DFT results

Calculations on a (1 0 1)-oriented Cu2MgGeTe4 surface in I-42m with r2SCAN yield a surface energy of 0.4 J/m2.
Calculations on the bismuth scandium telluride BiSc3Te2 in P63/mmc (spin-orbit: if heavy) with the Boltzmann equation for a metal (on r2SCAN's electron-phonon coupling, with PBEsol's spin-orbit correction) yield a phonon-limited resistivity at 300 K in r2SCAN, with any correction for spin-orbit coupling of 34.91 μΩ cm, a phonon-limited resistivity at 300 K along the best direction of 28.73 μΩ cm, a ratio of the highest to the lowest resistivity by direction of 1.36, a mean free path of electrons at 300 K in r2SCAN, with any correction for spin-orbit coupling of 7.9 nm, a Drude lifetime of the electrons at 300 K in r2SCAN, with any correction for spin-orbit coupling of 18.8 fs and a resistivity at 300 K of a square wire 8 nm wide in r2SCAN, with any correction for spin-orbit coupling of 49.2 μΩ cm.
Calculations on BaSiTeO6 in P312 with HSE06 with spin-orbit coupling yield a calculated band gap of 5.3 eV.
Calculations on Y4C2F in R-3m (temperature: 300) with Boltzmann equation in the hybrid HSE06+D3 yield a mean width of the phonons, as a share of their frequency, at 300 K by the Boltzmann equation in HSE06 of 4.48 % and a share of the lattice thermal conductivity that is tunnelling between modes at 300 K by the Boltzmann equation in HSE06 of 4.59 %.
With PBEsol, we obtain for CaTaN2 in R-3m (wavelength: 633, thickness: 10) a contrast of the reflectance between polarisations at 633 nm of 24 points, a mean absorption of a small sphere in water from 400 to 700 nm of 17.2 μm² per μm³, a mean absorption of a small sphere in water from 700 to 1350 nm of 18.3 μm² per μm³ and a mean ε2 of the transitions between bands from 800 to 2500 nm of 1.6.
With Boltzmann equation in the hybrid HSE06, we obtain for the potassium thulium oxide KTmO2 in R-3m a share of the lattice thermal conductivity that is tunnelling between modes at 300 K by the Boltzmann equation in HSE06 of 1.43 %, a ratio of the best direction's lattice thermal conductivity to the worst's at 300 K by the Boltzmann equation in HSE06 of 3.11, a lattice thermal conductivity in its worst direction at 300 K by the Boltzmann equation in HSE06 of 4.13 W/(m K), a mean width of the phonons, as a share of their frequency, at 300 K by the Boltzmann equation in HSE06 of 1.91 % and a mean lattice thermal conductivity in HSE06 at 300 K of 9.96 W/(m K).
Calculations on the yttrium hafnium nitride YHf3N4 in C2/m with r2SCAN yield a shear modulus of 170 GPa and a Young's modulus of 415 GPa.
Calculations on Sc4BS3 in Cmmm with r2SCAN with the coupling to phonons yield a Sommerfeld coefficient γ in r2SCAN, with any correction for spin-orbit coupling of 5.31 mJ/(mol K²).